Computed values

At the DFT (r2SCAN) level, a copper atom occupying a silicon lattice site in trigonal dimagnesium silicate (P-3m1, trigonal) (1 of 6 replaced) shows a net spin moment of the cell of 3 μB and a largest spin moment on one atom of 1.040 μB.
According to r2SCAN+rVV10, Cd substituting for Mn in H2MnPCO6 (C2/m) (1 in 4) has a net spin moment of the cell of 15 μB and a largest spin moment on one atom of 4.444 μB.
At the SCAN level, a neutral magnesium interstitial in cubic MgInBi (F-43m, cubic) (cell size N_atoms = 24) (remark: doubtful: the moment doesn't fit the electron count, so bands are partly filled on this k-mesh) shows a net spin moment of the cell of 0.555 μB and a largest spin moment on one atom of 0.018 μB.
According to DFT (r2SCAN), Zn substituting for Ga in Ag2GaAlO4 (I-4) (1 in 4) has a net spin moment of the cell of 1 μB and a largest spin moment on one atom of 0.095 μB.
According to DFT (LDA), a neutral Ga-on-Se antisite (site 1 of 2) in Ga3AlSe2S2 (P3m1) (32-atom cell) (remark: doubtful: the moment doesn't fit the electron count, so bands are partly filled on this k-mesh) has a net spin moment of the cell of 0.553 μB and a largest spin moment on one atom of 0.179 μB.
At the hybrid DFT (HSE06) level, a mercury atom occupying an indium lattice site (site 3 of 4) in trigonal In2AlPSb2 (P3m1, trigonal) (1 of 16 replaced) (remark: doubtful) shows a net spin moment of the cell of 0.000 μB and a largest spin moment on one atom of 0.000 μB.
According to DFT (r2SCAN), a neutral iron vacancy in tetragonal Fe2Co (I4/mmm, tetragonal) (cell size N_atoms = 27) (remark: doubtful) has a net spin moment of the cell of 63.32 μB.
According to DFT (LDA), a neutral oxygen interstitial in monoclinic K2CdN12 (C2/m, monoclinic) (cell size N_atoms = 45) has a net spin moment of the cell of 2 μB and a largest spin moment on one atom of 1.095 μB.
According to r2SCAN+rVV10, In substituting for Sn in Hf2ZrSnSe8 (P3m1) (1 in 4) (remark: doubtful) has a net spin moment of the cell of 0.934 μB.
According to DFT (PBEsol), an antimony atom occupying a cobalt lattice site in wurtz-kesterite Li2CoSnS4 (1 of 4 replaced) has a net spin moment of the cell of 8 μB and a largest spin moment on one atom of 2.044 μB.
According to DFT (r2SCAN), an iron atom occupying a nickel lattice site in wolframite-type nickel(II) molybdate (1 of 4 replaced) (remark: not the ground state) has a net spin moment of the cell of 10 μB and a largest spin moment on one atom of 3.707 μB.
At the DFT (PBEsol) level, a neutral potassium vacancy (10-fold site) in orthorhombic K2P3 (Fddd, orthorhombic) (cell size N_atoms = 40) shows a net spin moment of the cell of 0.948 μB and a largest spin moment on one atom of 0.062 μB.
According to hybrid DFT (HSE06), a zirconium atom occupying a cobalt lattice site in cubic CoPt3 (Pm-3m, cubic) (1 of 8 replaced) (remark: doubtful) has a net spin moment of the cell of 24.31 μB.
According to TM, a chlorine atom occupying an oxygen lattice site (next to 1 Nb) in monoclinic Mg3Nb2O8 (C2/m, monoclinic) (1 of 16 replaced) (remark: doubtful) has a net spin moment of the cell of 0.055 μB and a largest spin moment on one atom of 0.054 μB.
At the DFT (r2SCAN) level, a nitrogen atom occupying an oxygen lattice site (site 4 of 7) in orthorhombic Mg4Zn3O7 (Imm2, orthorhombic) (14.3% N-doped) (remark: doubtful: the moment doesn't fit the electron count, so bands are partly filled on this k-mesh) shows a net spin moment of the cell of 0.852 μB and a largest spin moment on one atom of 0.559 μB.
According to DFT (PBEsol), a neutral strontium vacancy (site 1 of 2) in monoclinic NaSr2LaS4 (P2/m, monoclinic) (cell size N_atoms = 32) (remark: doubtful: the moment doesn't fit the electron count, so bands are partly filled on this k-mesh) has a net spin moment of the cell of 1.371 μB and a largest spin moment on one atom of 0.304 μB.
According to MN15-L, a neutral lanthanum vacancy (site 2 of 2) in rhombohedral NaLa2TaO6 (R3, rhombohedral) (cell size N_atoms = 30) has a net spin moment of the cell of 3 μB and a largest spin moment on one atom of 0.378 μB.
At the r2SCAN+D3(BJ) level, a gold atom occupying a cadmium lattice site (next to 4 S) in tetragonal Mg2Cd3S4Te (I-4m2, tetragonal) (1 of 15 replaced) shows a net spin moment of the cell of 1 μB and a largest spin moment on one atom of 0.170 μB.
According to TPSS, a neutral magnesium antisite on the aluminum site in rhombohedral Mg2CrAl3S8 (R-3m, rhombohedral) (cell size N_atoms = 28) has a net spin moment of the cell of 5 μB and a largest spin moment on one atom of 2.715 μB.
At the DFT (PBEsol) level, a neutral oxygen vacancy (next to 1 Al, 1 Mn and 1 W) in orthorhombic Al2MnWO8 (Cmmm, orthorhombic) (cell size N_atoms = 48) shows a net spin moment of the cell of 12 μB and a largest spin moment on one atom of 3.093 μB.
According to DFT (r2SCAN), a manganese atom occupying an indium lattice site in TlSe-type In0.5Ga0.5Te (1 of 8 replaced) has a net spin moment of the cell of 5.926 μB and a largest spin moment on one atom of 5.216 μB.
At the DFT (r2SCAN) level, a neutral phosphorus interstitial in rhombohedral In8PAs3Sb4 (R3m, rhombohedral) (cell size N_atoms = 48) shows a net spin moment of the cell of 1.014 μB and a largest spin moment on one atom of 0.332 μB.
At the DFT (PBEsol) level, a europium atom occupying a lanthanum lattice site (site 1 of 2) in cubic lanthanum sesquioxide (1 of 16 replaced) shows a net spin moment of the cell of 6 μB and a largest spin moment on one atom of 6.066 μB.
According to DFT (PBEsol), a neutral indium vacancy in tetragonal ordered In0.5Al0.5Sb (P-4m2, tetragonal) (cell size N_atoms = 32) (remark: doubtful) has a net spin moment of the cell of 0.012 μB and a largest spin moment on one atom of 0.000 μB.